Simulation summary

Within rev-vdW-DF2, Au1 Cl3 Cs1 (P2/m) is found to have a net magnetic moment μ of 0.00 μB/atom. Within r2SCAN, Ba1 Cu2 K1 Sb2 (P-3m1) is found to have a net magnetic moment μ of 0.00 μB/atom. Within r2SCAN, Y4Sn3 (I-43d) is found to have a net magnetic moment μ of 0.00 μB/atom. Cd3 Te4 Zn1 (Pmn2_1) was studied in r²SCAN+rVV10, where its net magnetic moment μ equals 0.00 μB/atom. Within r2SCAN, Lu1 Mo4 Na5 O16 (I4_1/a) is found to have a net magnetic moment μ of 0.00 μB/atom. Rb2NaAlSb2 (Ibam) was studied in r²SCAN+rVV10, where its net magnetic moment μ equals 0.00 μB/atom. Within r²SCAN+rVV10, Hg1 Po2 Zn1 (I-42d) is found to have a net magnetic moment μ of 0.00 μB/atom. Within r2SCAN, Ca2 O6 Sr1 (I4/mmm) is found to have a net magnetic moment μ of 0.00 μB/atom. Au2 Ba3 Ca2 Te2 (R-3m) was studied in PBEsol, where its net magnetic moment μ equals 0.00 μB/atom. BiTaS2 (P63/mmc) was studied in r²SCAN+rVV10, where its net magnetic moment μ equals 0.00 μB/atom. Rh1 Y3 (Pnma) was studied in r2SCAN, where its net magnetic moment μ equals 0.13 μB/atom. NaLi5Sb2 (R-3m) was studied in r2SCAN, where its net magnetic moment μ equals 0.00 μB/atom. Within r²SCAN+rVV10, cesium aluminum bromide (Pnma) is found to have a net magnetic moment μ of 0.00 μB/atom. Within r2SCAN, Li1 Pd5 Se1 (P4/mmm) is found to have a net magnetic moment μ of 0.00 μB/atom. Within r²SCAN+rVV10, K2 Pt1 Sn2 (Cmmm) is found to have a net magnetic moment μ of 0.00 μB/atom. Within r2SCAN, germanium monotelluride (P6_3mc) is found to have a net magnetic moment μ of 0.00 μB/atom.